Calculated properties

According to DFT-HSE06, an ultrathin sheet of Zn3CoBr8 (remark: doubtful: the run may have ended in a false, metastable or unconverged electronic or spin state) has an E_vac − E_CBM of 5.26 eV.
According to HSE06@PBE, an ultrathin sheet of W2MoS3Se3 (ε_yy = +2.4%, other strain components zero, y in-plane and ⊥ shortest lattice vector) (remark: doubtful) has an E_vac − E_CBM of 3.33 eV.
At the DFT-PBEsol level, an ultrathin sheet of ordered AlTe0.5Se0.25S0.25 shows an E_vac − E_CBM of 4.00 eV.
According to DFT-PBE, an ultrathin sheet of ordered Bi2Se1.5Te1.5 (same cell size and shape as Bi4S3Te3) has an E_vac − E_CBM of 4.59 eV.
According to LAK, an ultrathin sheet of ordered Hf0.75Ti0.25S0.25Se1.75 (in-plane strain: +1%, biaxial) has an E_vac − E_CBM of 5.26 eV.
According to DFT-PBEsol, an ultrathin sheet of ordered Hf0.5Zr0.5PBr (remark: doubtful) has an E_vac − E_CBM of 4.63 eV.
At the DFT-PBE level, an ultrathin sheet of GeS shows an E_vac − E_CBM of 3.34 eV.
According to RPBE, an ultrathin sheet of WTe2 (ε_yy = +1.6%, other strain components zero, y in-plane and ⊥ shortest lattice vector) has an E_vac − E_CBM of 3.45 eV.
At the DFT-PBEsol level, a sheet of Bi2Sb4Se3Te6 (+4% biaxial strain in its plane) shows an E_vac − E_CBM of 5.10 eV.
At the DFT-r2SCAN level, an ultrathin sheet of ordered In0.5Ga0.5S (remark: doubtful) shows an E_vac − E_CBM of 4.41 eV.
According to DFT-r2SCAN, an ultrathin sheet of Sb2SeTe2 has an E_vac − E_CBM of 4.34 eV.
According to r2SCAN+D3(BJ), an ultrathin sheet of ordered In0.5Ga0.5Se (remark: doubtful) has an E_vac − E_CBM of 3.95 eV.
According to LAK, an ultrathin sheet of ordered Hg0.5Zn0.5Cl2 (same cell size and shape as HgZnBr4) has an E_vac − E_CBM of 4.84 eV.
According to DFT (LDA), an ultrathin sheet of Sb2Se2Te (remark: doubtful) has an E_vac − E_CBM of 4.48 eV.
At the DFT-PBE level, a sheet of In4TeSeS2 (+2% uniaxial strain in its plane, at right angles to a shortest lattice vector) (remark: doubtful) shows an E_vac − E_CBM of 4.66 eV.
According to DFT-r2SCAN, a sheet of PbCl2 (on the lattice of PbBr2) has an E_vac − E_CBM of 4.16 eV.